FeLaSi₂ (P-1); r2SCAN meta-GGA; nearest neighbours (Fe–Si) 2.35 Å; nearest neighbours (La–Si) 3.06 Å
RhIr2Pt (Pmm2); r2SCAN meta-GGA; nearest neighbours (Rh–Ir) 2.66 Å; nearest neighbours (Ir–Ir) 2.69 Å; nearest neighbours (Ir–Pt) 2.72 Å
La3Pt2Sn4 (C2/m); r2SCAN meta-GGA; nearest neighbours (Pt–Sn) 2.65 Å; nearest neighbours (La–Pt) 3.18 Å; nearest neighbours (La–Sn) 3.35 Å
Sn₃Ta₂Y₄C₃ (C2/c); r2SCAN meta-GGA; nearest neighbours (Ta–C) 2.15 Å; nearest neighbours (Y–C) 2.47 Å; nearest neighbours (Sn–Sn) 2.96 Å
InAuAgHf (F-43m); r2SCAN meta-GGA; nearest neighbours (Ag–In) 2.91 Å; nearest neighbours (Hf–Au) 2.91 Å
Be₂BaGe₂O₇ (Pmn2₁); r2SCAN meta-GGA; nearest neighbours (Be–O) 1.60 Å; nearest neighbours (Ge–O) 1.73 Å; nearest neighbours (Ba–O) 2.77 Å
CoLaN (P4₂/mmc); r2SCAN meta-GGA; nearest neighbours (Co–N) 1.83 Å; nearest neighbours (La–N) 2.61 Å
MgYRbTe₃ (P2₁/m); r²SCAN+rVV10; nearest neighbours (Mg–Te) 2.72 Å; nearest neighbours (Y–Te) 3.03 Å; nearest neighbours (Rb–Te) 3.63 Å